Calculated properties

Crystal, Symmetry, Method, Calculated density [g cm⁻³], Mean NN distance [Å], Cell length a [Å], Mean bond length between the In site and its 4 nearest neighbours [Å]
InAsO4, I-4, HSE, 3.537, 1.744, 5.505, 2.034